Computed values

r²SCAN predicts that a random alloy of Cu2SiSe2.688S0.312 (Cc) has a ⟨d$_{NN}$(Cu–Se)⟩ of 2.41 Å, a ⟨d$_{NN}$(Cu–S)⟩ of 2.29 Å, a ⟨d$_{NN}$(Si–Se)⟩ of 2.32 Å and a ⟨d$_{NN}$(Si–S)⟩ of 2.21 Å.
r²SCAN with HSE06 band edges predicts that Al$_{\mathrm{Mg}}$ in magnesium imide (P6/m) (6k position, fractional coordinates 0.13, 0.72, 0.5) has an E(+1/0) - E$_{VBM}$ of 3.39 eV and an E$_{CBM}$ - E(+1/0) of 0.12 eV.